When tetragonal Zr2ReCN (#129) is calculated with DFT-PBEsol, the ΔEf is -1.2 eV per atom.

We ran DFT (r2SCAN) on Na5NiO4 (Pbca) and found that its ΔEf is -1.3 eV per atom.